First-principles data

Compound, Space group, Case, Theory, Surface energy γ [J/m2]
Pd₈AgZn₂ (1 0 0), "C2/m, monoclinic", d_slab = 13.1 Å, PET-OMAD-S (machine-learned potential), 1.77
ordered Mg₀.₅Cd₀.₅Te (0 1 0), "Cm, monoclinic", d_slab = 11.4 Å, r²SCAN, 0.33